Calculations on HfSSe over HfS2 (Se, Hf and S planes from the bottom up) at the AbC AcB/AbC BaC midpoint stacking (sites lettered from the bottom, anions in capitals, strained to a common lattice) with RPA@PBEsol on r2SCAN+rVV10 geometries (remark: not checked against measurements; sensitive to the layer spacing, which this method didn't relax) yield an energy relative to AbC AcB stacking of 15.47 meV per unit cell.
With HSE06-D3(BJ) on r2SCAN+rVV10 geometries, we obtain for a bilayer of SnSSe (S-Sn-Se from the bottom) in AbC BaC stacking (sites lettered from the bottom, anions in capitals) (remark: not checked against measurements; sensitive to the layer spacing, which this method didn't relax) an energy relative to AbC AcB stacking of -8.43 meV per unit cell.
Calculations on PtSSe on PtSe2 with the Se plane at the interface (Se-Pt-S upward), AbC CbA stacking (sites lettered from the bottom, anions in capitals, strained to a common lattice) with optB86b-vdW (remark: not checked against measurements; sensitive to the choice of valence shells) yield an energy relative to AbC AcB stacking of 115.02 meV per unit cell and an interlayer spacing between the facing atomic planes of 3.764 Å.
Calculations on an antiparallel heterostructure with MgCl2 as the upper layer and PtS2 as the lower layer, at the midpoint of the AbC AcB to AbC BaC sliding path (sites lettered from the bottom, anions in capitals, strained to a common lattice) with r2SCAN+rVV10 (remark: not checked against measurements) yield an energy relative to AbC AcB stacking of 11.74 meV per unit cell, an interlayer spacing between the facing atomic planes of 3.232 Å and an electrostatic potential step (vacuum above minus below) of 138.5 mV.
Calculations on an antiparallel GeI2 homobilayer with the stacking sequence AbC CbA (sites lettered from the bottom, anions in capitals) with rev-vdW-DF2 (remark: not checked against measurements; sensitive to the choice of valence shells) yield an energy relative to AbC AcB stacking of 75.50 meV per unit cell and an interlayer spacing between the facing atomic planes of 4.065 Å.
With r2SCAN+rVV10, we obtain for the SnSSe-over-SnSe2 heterostructure (S-Sn-Se upward) with a top-layer displacement of 7/12 along the long cell diagonal relative to AbC CbA stacking (sites lettered from the bottom, anions in capitals, strained to a common lattice, AbC AcB is at 1/3) (remark: not checked against measurements) an energy relative to AbC AcB stacking of 9.59 meV per unit cell, an interlayer spacing between the facing atomic planes of 3.133 Å and an electrostatic potential step (vacuum above minus below) of 225.4 mV.
Calculations on an antiparallel bilayer of CdI2-type ZnBr2 on SnS2 midway between AbC AcB and AbC BaC stacking (sites lettered from the bottom, anions in capitals, strained to a common lattice) with r2SCAN+rVV10 (remark: not checked against measurements) yield an energy relative to AbC AcB stacking of 12.98 meV per unit cell, an interlayer spacing between the facing atomic planes of 3.310 Å and an electrostatic potential step (vacuum above minus below) of 78.6 mV.
With LDA, we obtain for AbC BaC-stacked SnSSe on ZrS2, with SnSSe ordered S-Sn-Se from the bottom (sites lettered from the bottom, anions in capitals, strained to a common lattice) (remark: not checked against measurements) an energy relative to AbC AcB stacking of 17.06 meV per unit cell, an interlayer spacing between the facing atomic planes of 2.863 Å, an electrostatic potential step (vacuum above minus below) of 242.8 mV, an interlayer shear mode of rigid layers of 14.7 cm-1 and an interlayer breathing mode of rigid layers of 34.8 cm-1.
Calculations on a bilayer of PtSSe (Se-Pt-S from the bottom) on PtS2 midway between AbC AcB and AbC BaC stacking (sites lettered from the bottom, anions in capitals, strained to a common lattice) with rev-vdW-DF2 in Quantum ESPRESSO on VASP's geometries (remark: not checked against measurements; sensitive to the choice of valence shells) yield an energy relative to AbC AcB stacking of 28.50 meV per unit cell.
Calculations on ZrSSe on ZrS2 with the S plane at the interface (S-Zr-Se upward), AbC CbA stacking (sites lettered from the bottom, anions in capitals, strained to a common lattice) with LDA (remark: not checked against measurements) yield an energy relative to AbC AcB stacking of 44.03 meV per unit cell, an interlayer spacing between the facing atomic planes of 3.296 Å and an electrostatic potential step (vacuum above minus below) of -49.1 mV.
Calculations on an antiparallel bilayer of CdI2-type ZnBr2 on ZrS2 midway between AbC AcB and AbC BaC stacking (sites lettered from the bottom, anions in capitals, strained to a common lattice) with rev-vdW-DF2 (remark: not checked against measurements; sensitive to the choice of valence shells) yield an energy relative to AbC AcB stacking of 16.83 meV per unit cell and an interlayer spacing between the facing atomic planes of 3.219 Å.
Calculations on an antiparallel bilayer of CdI2-type ZnCl2 on PtS2 in AbC CbA stacking (sites lettered from the bottom, anions in capitals, strained to a common lattice) with rev-vdW-DF2 (remark: not checked against measurements) yield an energy relative to AbC AcB stacking of 56.99 meV per unit cell, an interlayer spacing between the facing atomic planes of 3.638 Å and an electrostatic potential step (vacuum above minus below) of 82.8 mV.